Computed values

r²SCAN predicts that a neutral F interstitial (F_i) in perovskite ScVO3 (calculated in a cell of 40 atoms) has a largest shift of a host atom of 0.609 Å. r²SCAN gives a neutral H interstitial (H_i) in YZr5N6 (#12) (calculated in a cell of 36 atoms) a largest shift of a host atom of 0.169 Å. r²SCAN gives neutral interstitial W (W_i) in TaWMoP3 (#146) (calculated in a cell of 24 atoms) a largest shift of a host atom of 1.879 Å. GGA-PBEsol predicts that a neutral Li interstitial in RaCo2F6 (P-31m) (27-atom cell) has a largest shift of a host atom of 0.344 Å.